Calculated properties

* Ba1 O1 Sr3 Te3 (No. 129): r²SCAN shear modulus 10 GPa, Young's modulus 27 GPa
* Co2FeGa (Fm-3m): r²SCAN shear modulus 105 GPa, Young's modulus 269 GPa
* Ca1 O8 Sn3 Zn1 (No. 186): r²SCAN shear modulus 44 GPa, Young's modulus 109 GPa
* Si2B3O6N (R32): r²SCAN shear modulus 50 GPa, Young's modulus 125 GPa
* Ag1 Cu3 O2 (No. 64): r2SCAN+U shear modulus 4 GPa, Young's modulus 13 GPa
* Bi1 La2 O2 (No. 139): r²SCAN shear modulus 32 GPa, Young's modulus 82 GPa
* Ca1 In2 Se3 (No. 164): r2SCAN+rVV10 shear modulus 23 GPa, Young's modulus 60 GPa
* Al3 Ni1 Pr1 Zn1 (No. 187): r²SCAN shear modulus 65 GPa, Young's modulus 161 GPa
* Al1 Bi1 Mg2 Te2 (No. 156): r2SCAN+rVV10 shear modulus 16 GPa, Young's modulus 43 GPa
* Hf2 N3 Ta2 (No. 139): PBEsol shear modulus 152 GPa, Young's modulus 387 GPa
* CoRh2O4 (P21/m): r2SCAN+U shear modulus 61 GPa, Young's modulus 165 GPa
* KAu5Ga8 (P-3m1): r²SCAN shear modulus 13 GPa, Young's modulus 37 GPa
* Be5Se4S (P-4m2): r2SCAN+rVV10 shear modulus 59 GPa, Young's modulus 144 GPa
* La2 Y1 (No. 63): PBEsol shear modulus 23 GPa, Young's modulus 56 GPa
* Be1 Li1 (No. 227): r²SCAN shear modulus 40 GPa, Young's modulus 95 GPa
* Ga1 Ge1 Ir1 (No. 12): r²SCAN shear modulus 61 GPa, Young's modulus 161 GPa
* Ta2ReAu3 (P4/nmm): r²SCAN shear modulus 68 GPa, Young's modulus 186 GPa
* B1 Nb1 O4 (No. 88): r²SCAN shear modulus 138 GPa, Young's modulus 359 GPa
* BaCu30O16 (C222): r2SCAN+U shear modulus 7 GPa, Young's modulus 19 GPa
* As12 Ge5 Si1 Zn6 (No. 82): r²SCAN shear modulus 45 GPa, Young's modulus 111 GPa
* Co1 Fe1 Si2 (No. 4): r²SCAN shear modulus 145 GPa, Young's modulus 361 GPa
* K8 Mo7 O24 Ta1 (No. 221): r²SCAN shear modulus 129 GPa, Young's modulus 321 GPa
* Ag2HgZn2 (R-3m): r2SCAN+rVV10 shear modulus 25 GPa, Young's modulus 70 GPa
* Rb7 Se8 Th2 (No. 2): r²SCAN shear modulus 9 GPa, Young's modulus 24 GPa
* Mg1 Ni3 P4 Rh3 (No. 187): r²SCAN shear modulus 63 GPa, Young's modulus 172 GPa
* Ga1 Se2 (No. 14): r2SCAN+rVV10 shear modulus 16 GPa, Young's modulus 38 GPa
* Ag1 Li15 Mg9 Pd11 Sn12 (No. 156): r2SCAN+rVV10 shear modulus 40 GPa, Young's modulus 102 GPa
* Ga1 Li2 Pt3 (No. 164): r²SCAN shear modulus 73.1 GPa, Young's modulus 189 GPa
* Ag1 Cs1 Rb1 Ta1 Te4 (No. 2): r2SCAN+rVV10 shear modulus 8 GPa, Young's modulus 20 GPa
* NaCaTi2W2Co4GeAs5 (Pm): r²SCAN shear modulus 58 GPa, Young's modulus 148 GPa
* O3 Te1 Zn1 (No. 62): r²SCAN shear modulus 46 GPa, Young's modulus 116 GPa
* InAs (Pbam): r2SCAN+rVV10 shear modulus 24 GPa, Young's modulus 63 GPa; vs measured: InAs (F-43m): Young's modulus 74 GPa; InAs (zincblende, F-43m): shear modulus 31.4 GPa (isotropic polycrystal average)